Calculated properties

La4Pd2Au5 (P2/m) / r²SCAN / hyperbolic bandwidth: 0.00 eV / average interband ε₂ between 800 and 2500 nm: 34
La2Pt4GaSi3 (P-4m2) / r²SCAN / plasma energy ħω_p: 4.25 eV / Fermi velocity vF (rms): 5.23 ×10⁵ m/s / ρλ: 14.8 ×10⁻¹⁶ Ω m² / minimum plasma frequency: 1.88 eV / highest plasma frequency ωp in any direction: 5.03 eV / electrical resistivity times electron mean free path (ρ·λ) for transport along the best axis: 10.6 ×10⁻¹⁶ Ω m²